Calculated properties

- a-InGaZnO4, In atom (neighbours O at 2.14, 2.17, 2.18, 2.22, 2.28 and 2.36 Å; nearest metal Zn at 3.12 Å; 5.7 Å from the defect) at an O vacancy (charge +1; the missing O was bonded to 3 In and 1 Ga; nearest metals In at 2.0 Å, In at 2.1 Å, In at 2.4 Å, Ga at 2.4 Å and Ga at 2.9 Å): HSE06 on r2SCAN geometries (remark: not checked against measurements; a learned potential made the glass; this method's Ga and In couplings were 30 to 70% too small in two measured radicals; the isotropic part lacks core polarization; this form is never the stable one in HSE06) A_iso(¹¹⁵In) 72.8 MHz, weakest principal hyperfine coupling to the indium-115 nucleus 69.7 MHz, ¹¹⁵In HFCC (intermediate-magnitude principal component) 69.9 MHz, ¹¹⁵In hyperfine interaction along the principal axis of strongest coupling 78.8 MHz